Calculated properties

P-3m1 HfS2(0001) on R-3m KDyS2(10-14) by r²SCAN+rVV10 with HSE06 band edges (remark: 4f levels left out) → valence band discontinuity ΔE_v (positive if higher in HfS2) -1.15 eV, conduction band discontinuity ΔE_c (positive if higher in HfS2) -2.47 eV
orthorhombic AlGaN2(100) [wurtzite (11-20)] covered by rhombohedral SrCN2(01-12) by r²SCAN+rVV10 with HSE06 band edges → valence band discontinuity ΔE_v (positive if higher in SrCN2) -0.0369 eV, conduction band discontinuity ΔE_c (positive if higher in SrCN2) -0.0176 eV
orthorhombic BaZnOS(010) covered by tetragonal Cu2ZnGeSe4(001) by r²SCAN+rVV10 with HSE06 band edges → valence band discontinuity ΔE_v (positive if higher in Cu2ZnGeSe4) 1.35 eV, conduction band discontinuity ΔE_c (positive if higher in Cu2ZnGeSe4) -1.23 eV
rhombohedral NaRhO2(10-14) covered by cubic KCl(100) by r²SCAN+rVV10 with HSE06 band edges → valence band discontinuity ΔE_v (positive if higher in KCl) -3.17 eV, conduction band discontinuity ΔE_c (positive if higher in KCl) 0.176 eV
R-3m GaGeTe(0001) on Fm-3m SrO(100) by r²SCAN+rVV10 with HSE06 band edges → valence band discontinuity ΔE_v (positive if higher in GaGeTe) 0.462 eV, conduction band discontinuity ΔE_c (positive if higher in GaGeTe) -3.51 eV
cubic AlP(111)A covered by fluorite ThO2(111), coincidence cell 2 by r²SCAN+rVV10 with HSE06 band edges → valence band discontinuity ΔE_v (positive if higher in ThO2) -3.15 eV, conduction band discontinuity ΔE_c (positive if higher in ThO2) 0.612 eV
P-3m1 SnSe2(0001) on P63/mmc MoS2(0001) by r²SCAN+rVV10 with HSE06 band edges → valence band discontinuity ΔE_v (positive if higher in SnSe2) -0.601 eV, conduction band discontinuity ΔE_c (positive if higher in SnSe2) -0.779 eV
γ-Sr2GeSe4(100) covered by SiC(110) [F-43m] by r²SCAN+rVV10 with HSE06 band edges → valence band discontinuity ΔE_v (positive if higher in SiC) 0.169 eV, conduction band discontinuity ΔE_c (positive if higher in SiC) -0.240 eV
tetragonal ZrO2(100) covered by tetragonal NaMgAs(001), coincidence cell 2 by r²SCAN+rVV10 with HSE06 band edges → valence band discontinuity ΔE_v (positive if higher in NaMgAs) 3.35 eV, conduction band discontinuity ΔE_c (positive if higher in NaMgAs) -0.584 eV
rock-salt LiH(100) covered by cubic AlP(110) by r²SCAN+rVV10 with HSE06 band edges → valence band discontinuity ΔE_v (positive if higher in AlP) 1.03 eV, conduction band discontinuity ΔE_c (positive if higher in AlP) -0.669 eV
tetragonal HfO2(001) covered by orthorhombic Ca2Ge(001) by r²SCAN+rVV10 with HSE06 band edges → valence band discontinuity ΔE_v (positive if higher in Ca2Ge) 5.21 eV, conduction band discontinuity ΔE_c (positive if higher in Ca2Ge) -0.395 eV
orthorhombic Sn2S3(101) covered by cubic ZnS(110) by r²SCAN+rVV10 with HSE06 band edges → valence band discontinuity ΔE_v (positive if higher in ZnS) -1.08 eV, conduction band discontinuity ΔE_c (positive if higher in ZnS) 1.10 eV
cubic Ge(100) covered by rhombohedral CuAlO2(01-12) by r²SCAN+rVV10 with HSE06 band edges → valence band discontinuity ΔE_v (positive if higher in CuAlO2) -2.19 eV, conduction band discontinuity ΔE_c (positive if higher in CuAlO2) 0.632 eV
R-3 ZnTiO3(0001) on P42/mnm GeO2(101) by r²SCAN+rVV10 with HSE06 band edges → valence band discontinuity ΔE_v (positive if higher in ZnTiO3) 1.79 eV, conduction band discontinuity ΔE_c (positive if higher in ZnTiO3) 2.81 eV
trigonal CaMg2Sb2(0001) covered by cubic ZnSe(110) by r²SCAN+rVV10 with HSE06 band edges → valence band discontinuity ΔE_v (positive if higher in ZnSe) -1.25 eV, conduction band discontinuity ΔE_c (positive if higher in ZnSe) -0.0854 eV
monoclinic MgWO4(010) covered by hexagonal AlN(10-10) by r²SCAN+rVV10 with HSE06 band edges → valence band discontinuity ΔE_v (positive if higher in AlN) 2.40 eV, conduction band discontinuity ΔE_c (positive if higher in AlN) 3.23 eV
rhombohedral B6As(10-11) covered by cubic GaN(110) by r²SCAN+rVV10 with HSE06 band edges → valence band discontinuity ΔE_v (positive if higher in GaN) -0.425 eV, conduction band discontinuity ΔE_c (positive if higher in GaN) -0.812 eV
cubic GaAs(111)A covered by cubic GeTe(111), coincidence cell 4 by r²SCAN+rVV10 with HSE06 band edges → valence band discontinuity ΔE_v (positive if higher in GeTe) 0.634 eV, conduction band discontinuity ΔE_c (positive if higher in GeTe) -0.391 eV
rhombohedral GeTe(11-20) covered by tetragonal CsAuCl3(100), coincidence cell 2 by r²SCAN+rVV10 with HSE06 band edges → valence band discontinuity ΔE_v (positive if higher in CsAuCl3) -0.870 eV, conduction band discontinuity ΔE_c (positive if higher in CsAuCl3) -0.736 eV
tetragonal BaTiO3(110) covered by tetragonal ZnF2(100) by r²SCAN+rVV10 with HSE06 band edges → valence band discontinuity ΔE_v (positive if higher in ZnF2) -2.11 eV, conduction band discontinuity ΔE_c (positive if higher in ZnF2) 0.757 eV
tetragonal CuGaS2(110) covered by orthorhombic Sb2S3(101) by r²SCAN+rVV10 with HSE06 band edges → valence band discontinuity ΔE_v (positive if higher in Sb2S3) -0.717 eV, conduction band discontinuity ΔE_c (positive if higher in Sb2S3) -1.12 eV
cubic Ge(111) covered by tetragonal Sr2ZnN2(110), coincidence cell 3 by r²SCAN+rVV10 with HSE06 band edges → valence band discontinuity ΔE_v (positive if higher in Sr2ZnN2) -1.34 eV, conduction band discontinuity ΔE_c (positive if higher in Sr2ZnN2) -0.390 eV
InSe(0001) [P63/mmc] covered by 4H-CdBr2(0001) [4H polytype] by r²SCAN+rVV10 with HSE06 band edges → valence band discontinuity ΔE_v (positive if higher in CdBr2) -2.20 eV, conduction band discontinuity ΔE_c (positive if higher in CdBr2) 0.565 eV
hexagonal Al5C3N(0001) covered by trigonal SnS2(0001) by r²SCAN+rVV10 with HSE06 band edges → valence band discontinuity ΔE_v (positive if higher in SnS2) -1.26 eV, conduction band discontinuity ΔE_c (positive if higher in SnS2) -1.27 eV